First-principles data

compound, space group, system, method, result
Cd2ZnSb2, P3m1, on the lattice of Mg2ZnSb2, LDA, density of electronic states g(E) within roughly 0.2 eV on either side of the Fermi level 0.334 states/eV per atom
CeRuBiO, No. 129, -, rev-vdW-DF2, density of electronic states g(E) within roughly 0.2 eV on either side of the Fermi level 2.103 states/eV per atom; spin polarization P close to the Fermi level 74.87 %; largest single-site spin moment (m_max) 0.753 μ_B